{"compound": "GaV4Te4Se4", "space_group": "F-43m", "method": "r²SCAN+rVV10", "calculated density [g/cm3]": 6.00, "energy relative to competing phases [meV per atom]": 38, "E_coh [eV/atom]": 4.08}
{"compound": "Zn2NCl", "space_group": "Pna21", "system": "(010) surface", "method": "r2SCAN meta-GGA", "specific surface energy [J m-2]": 0.82}
{"compound": "Ba4Sr3O2(O2)5", "space_group": "C2/c", "method": "HSE06 hybrid DFT", "volume per atom [A^3/atom]": 16.9}
{"compound": "lithium gallium disulfide", "space_group": "P-4m2", "method": "r²SCAN+rVV10", "bulk elastic modulus [GPa]": 54}
{"compound": "La6IrO12", "space_group": "R-3", "method": "HSE06 hybrid DFT", "calculated smallest direct gap [eV]": 2.29}
{"compound": "TaNiAs", "space_group": "Pnma", "system": "(112) facet, NM calculation", "method": "r2SCAN meta-GGA", "work function φ [eV]": 4.48}
{"compound": "Ga37As34", "space_group": "P3m1", "system": "(11-20) facet", "method": "r²SCAN+rVV10", "specific surface energy [J m-2]": 0.72}
{"compound": "ScZrBi2", "space_group": "P-3m1", "method": "r²SCAN+rVV10", "calculated density [g/cm3]": 8.52, "energy relative to competing phases [meV per atom]": 26, "E_coh [eV/atom]": 4.48, "density of states at the Fermi energy [per eV per atom]": 0.48}
{"compound": "PbBiTe4", "space_group": "P-3m1", "method": "r²SCAN+rVV10", "calculated density [g/cm3]": 7.49, "energy relative to competing phases [meV per atom]": 31, "E_coh [eV/atom]": 2.86}
{"compound": "Er4Lu3Pd4", "space_group": "I4/mmm", "method": "r2SCAN meta-GGA", "formation energy per atom [eV/atom]": -0.67}
{"compound": "Co3Pt5", "space_group": "Cmmm", "system": "(111) surface", "method": "r2SCAN meta-GGA", "specific surface energy [J m-2]": 2.01}
{"compound": "scheelite-type barium tungsten oxide", "system": "interstitial H atom", "method": "the study of a defect (r²SCAN, against HSE06's band edges)", "formation energy of the defect with the Fermi level at mid-gap, under growth conditions that favour it [eV]": 1.21}
{"compound": "Ca9As2S6", "space_group": "P-31m", "method": "HSE06 hybrid DFT", "calculated smallest direct gap [eV]": 1.54, "calculated E_gap with SO coupling [eV]": 1.07}
{"compound": "LiGeSe2", "space_group": "P2_1/c", "system": "(100) facet, against: water", "method": "r²SCAN+rVV10", "remark": "about 1.4 eV more on a face of like energy", "IE (semilocal DFT) [eV]": 5.30, "depth of the conduction band minimum below the vacuum level in semilocal DFT [eV]": 3.59}
{"compound": "YBi2Mn3O11", "space_group": "Pn-3", "method": "HSE06 hybrid DFT", "calculated energy gap [eV]": 0.00}
{"compound": "Y5Zr2BCl12", "space_group": "P-1", "method": "r²SCAN+rVV10", "net magnetic moment μ [μB per atom]": 0.00}